DFT results

At the r²SCAN+rVV10 level, barium tritelluride [Pmm2] shows a calculated band gap of 0.00 eV.
According to r2SCAN, Mg₅TiRh₆ [Cmmm] has a perceptual lightness L* of 78, an a* coordinate in CIELAB color space of 0.00, a CIE b* of 1 and a chroma in the CIE L*a*b* colour space of 1.